Calculated properties

Q: What does PBE give for the (11-20) surface of alpha-Ti (space group P63/mmc) (8.8 Å film) (remark: doubtful)?
A: The DOS within ~0.2 eV of E_F is 1.105 states/eV per atom.